Calculated properties

Crystal, Space group, Case, Method, Remark, ⁶⁷Zn isotropic hyperfine interaction A_iso [MHz], Axial hyperfine parameter b(⁶⁷Zn) (where A∥ = a + 2b) [MHz]
monoclinic InGaZnO4 (indium gallium zinc oxide), P2/m, "Os on the Ga site (Os_Ga), Ga and Zn ordered in rows, charge +3, spin 1, about Cs symmetry, nucleus: Zn with 4 O at 1.91 to 2.10 Å, 3.32 Å from the atom with the most spin, mean of 2 alike", DD-PBE0 on HSE06 geometries, the isotropic part lacks core polarization, 2.55, 0.30